Computed values

Formula  Symmetry  Functional  Remark  Mixing enthalpy with respect to Fd3̄m CoRh₂S₄ and Fd3̄m CoRh₂Se₄ [meV per atom]
CoRh₂Se₂S₂  Imma  DFT (PBEsol)  doubtful: the cell and its end members may not have kept one structure  12.42